Computed values

adsorbate-free monoclinic WO3(001), reaction InMe3 → InMe2* + Me* (dissociative adsorption), 1.08 nm² cell by HSE06-D3(BJ)//r²SCAN+rVV10 (remark: not checked against measurements; charge probably enters the slab's conduction band, so it's sensitive to the k-mesh and method; its electronic state is in doubt) -> energy of reaction from isolated reactants to product, at the best site identified -1.73 eV
reaction SiCl* + H* → HCl* + Si* on Ni/Si-terminated NiSi(010) (axes b < a < c) by r²SCAN+rVV10//rev-vdW-DF2 (remark: not checked against measurements) -> reaction energy at infinite separation of the adsorbed species 1.74 eV
splitting of surface-bound AlH2(N(CH3)3) into surface-bound AlH2 and N(CH3)3 fragments on the Al-terminated (10-11) face of Ni2Al3 by RPBE//rev-vdW-DF2 (remark: this method puts whole depositions too far uphill) -> reaction energy at infinite separation of the adsorbed species 0.09 eV
the reaction CH3OH* → CH3* + OH* on Ru(10-15) precovered with 8.9 O per nm², 1.35 nm² cell by RPBE//rev-vdW-DF2 (remark: not checked against measurements; the layer rearranges into a higher form than its reference, and a lower one may exist; the search may have missed a lower arrangement of the layer) -> reaction energy at infinite separation of the adsorbed species 0.27 eV
(001)-oriented tetragonal SrTiO3 with a clean TiO2-terminated surface, etch step *TiBr + HBr(g) → *TiBr-Br + H (on 1 O) (HBr splitting its H-Br bond; once the site has reacted with 1 HBr), 1.21 nm² cell by HSE06-D3(BJ)//r²SCAN+rVV10 (remark: not checked against measurements; other bonds change too) -> reaction energy relative to the separated reactants -1.89 eV
LaAlO3 (amorphous), reaction La-O + H2 → La-H + H-O of one molecule with one La-O bond, at one 2.64 Å bond picked as typical, with the attacked La bonded to 7 O, and the leaving O to 2 Al and 1 La at angles of 92° and 113° to the bond by r²SCAN on r²SCAN+rVV10 geometries (remark: the same calculation in r2SCAN+rVV10 missed its lab check on reaction energies; a learned potential made the glass; other bonds change too; the search is unsure in glasses with a metal; the attacked bond doesn't fully break) -> Δ_rE relative to the infinitely separated molecule and glass, negative if exoergic 1.56 eV
Si(100)-2×1 with the dangling bond of every dimer atom saturated by one H, etch step F2(g) → F (on a further Si) + F (on the site's neighbour Si), with none of the surface's bonds parted (the first reaction of F2 near the Si-Si back bond of (*Si)2(*SiH)SiH; doped with P; P in place of a subsurface Si, two bonds from the site), 1.18 nm² cell by HSE06-D3(BJ)//r²SCAN+rVV10 (remark: not checked against measurements; a state is metallic, and so sensitive to the k-mesh; for very heavy doping, and the dopant's effect is uncertain by about 0.1 eV; its electronic state is in doubt) -> product energy relative to the separated reactants -4.88 eV
the reaction Co(acac)3* → Co(acac)2* + acac* on Si-terminated CoSi2(111) precovered with 4.0 Si per nm², 1.49 nm² cell, acac: acetylacetonate by optB88-vdW//rev-vdW-DF2 (remark: this method puts whole depositions too far uphill; the surface itself rearranges) -> reaction energy at infinite separation of the adsorbed species -1.35 eV
As2Se3 (amorphous), reaction As-As + HCl → As-Cl + H-As of one molecule with one As-As bond, mean over 3 typical bonds by rev-vdW-DF2 on r²SCAN+rVV10 geometries (remark: the same calculation in r2SCAN+rVV10 missed its lab check on reaction energies; a learned potential made the glass; many such bonds gave no path; at some sites the attacked bond doesn't fully break) -> Δ_rE relative to the infinitely separated molecule and glass, negative if exoergic 0.22 eV
H-transfer step from adsorbed CHCF to the Ir(100) surface, CHCF* → CCF* + H* by rev-vdW-DF2 (remark: not checked against measurements) -> reaction energy at infinite separation of the adsorbed species 0.46 eV
Ge(110) terminated with one F per outermost Ge atom, etch step (*Ge)(*GeF)GeF2 + Br(g) → (*Ge)GeBrF2 + *GeF• (Br• breaking the Ge-Ge chain bond; once the site has reacted with 1 F2), 1.36 nm² cell by rev-vdW-DF2//r²SCAN+rVV10 (remark: not checked against measurements; without the halogen atom's spin-orbit coupling) -> reaction energy relative to the separated reactants -1.52 eV
the reaction (Cp)* → cyclo[CCHCHCHCH]* + H* on Al/Cu-terminated η2-CuAl(001) (axes b < c < a) by r²SCAN+rVV10//rev-vdW-DF2 (remark: not checked against measurements) -> reaction energy at infinite separation of the adsorbed species 0.19 eV
the reaction Al(CH3CH(CH2)CH3)(MeCp)* → Al(MeCp)* + CH3CH(CH2)CH3* on Al-terminated D023-ZrAl3(110) by optB88-vdW//rev-vdW-DF2 (remark: this method puts whole depositions too far uphill) -> reaction energy at infinite separation of the adsorbed species -0.14 eV
reaction Ni(Me-amd)2* + H* → Ni(Me-amd)* + HMe-amd* on Ni(111), HMe-amd: N,N'-dimethylacetamidine, Me-amd: N,N'-dimethylacetamidinate by optB88-vdW//rev-vdW-DF2 (remark: this method puts whole depositions too far uphill) -> reaction energy at infinite separation of the adsorbed species 0.45 eV
splitting of chemisorbed CH2CHC into adsorbed CHCHC and a hydrogen adatom on Si-terminated Mo5Si3(110) by r²SCAN+rVV10//rev-vdW-DF2 (remark: not checked against measurements) -> reaction energy at infinite separation of the adsorbed species 0.14 eV
amorphous Si44O66 (SiOₓ, x = 1.5), reaction Si-Si + H2 → Si-H + H-Si of one molecule with one Si-Si bond, at one 2.41 Å bond picked as typical, with the attacked Si bonded to 4 Si, and the leaving Si to 2 O and 2 Si at angles of 102°, 110° and 118° to the bond by rev-vdW-DF2 on r²SCAN+rVV10 geometries (remark: the same calculation in r2SCAN+rVV10 missed its lab check on reaction energies; the glass is a bond-switching model) -> Δ_rE relative to the infinitely separated molecule and glass, negative if exoergic 0.67 eV
SiH4* → SiH3* + H* step on a CoSi(100) slab with Co/Si termination and 3.2 Me-amd per nm² already adsorbed, 1.56 nm² cell, Me-amd: N,N'-dimethylacetamidinate by optB88-vdW//rev-vdW-DF2 (remark: not checked against measurements; it may split as it lands; the layer rearranges into a lower form than its reference; the layer has a lower arrangement that the search missed) -> reaction energy at infinite separation of the adsorbed species -0.33 eV
hydroxylated α-Al2O3(0001) (15.3 bridging OH nm⁻²), reaction O-H* + (O)2Ta(NtBu)(NEt2)* → (O)3Ta(NtBu)* + HNEt2 (later ligand exchange; following O-H* + Ta(NtBu)(NEt2)3 → O-Ta(NtBu)(NEt2)2* + HNEt2 and then O-H* + O-Ta(NtBu)(NEt2)2* → (O)2Ta(NtBu)(NEt2)* + HNEt2; the grafted Ta is bonded to two O and one OH of the surface), 1.37 nm² cell by rev-vdW-DF2//r²SCAN+rVV10 (remark: not checked against measurements) -> energy of reaction including desorption of the gaseous product 0.56 eV, reaction energy to the adsorbed products, before desorption -0.46 eV, energy required to desorb the gaseous product 1.02 eV
otherwise hydrogen-covered (110) surface of silicon, reaction CH3* + H* → CH4(g) (recombinative desorption) at two top atoms that face each other across a trough (Si-CH3 and Ge-H), 1.25 nm² cell by HSE06-D3(BJ)//r²SCAN+rVV10 (remark: not checked against measurements) -> energy of reaction including desorption of the gaseous product 1.75 eV, reaction energy to the adsorbed products, before desorption 1.62 eV, energy required to desorb the gaseous product 0.13 eV
elementary step Al(C2H5)3F* → Al(C2H5)3* + F* at the Al/Ru-terminated (110) surface of RuAl by r²SCAN+rVV10//rev-vdW-DF2 (remark: this method puts whole depositions too far uphill; a bond is so stretched that an adsorbate may be little more than its pieces; the slab's lower magnetic state isn't used) -> reaction energy at infinite separation of the adsorbed species 0.36 eV
H loss from Si2H6* to give SiH3SiH2* and H* on the Si-terminated (112) facet of tetragonal-phase WSi2 already carrying 16.9 F adatoms per nm², 1.24 nm² cell by rev-vdW-DF2 (remark: not checked against measurements; the surface itself rearranges; the layer rearranges into a lower form than its reference; the layer has a lower arrangement that the search missed; may include a further rebuilding of the surface) -> reaction energy at infinite separation of the adsorbed species 0.40 eV
the reaction CH3NC(CH3)O* → CH3C(O)NCH2* + H* on Cu(111) by optB88-vdW//rev-vdW-DF2 (remark: not checked against measurements) -> reaction energy at infinite separation of the adsorbed species 0.83 eV
splitting of chemisorbed AlHI into adsorbed AlI and a hydrogen adatom on Al-terminated NiAl(100) by r²SCAN+rVV10//rev-vdW-DF2 (remark: this method puts whole depositions too far uphill) -> reaction energy at infinite separation of the adsorbed species -0.28 eV
the reaction Zr(CH3O)(MeCp)* → Zr(CH3O)* + (MeCp)* on Si-terminated ZrSi2(021) (axes c < a < b) by rev-vdW-DF2 (remark: this method puts whole depositions too far uphill) -> reaction energy at infinite separation of the adsorbed species 1.09 eV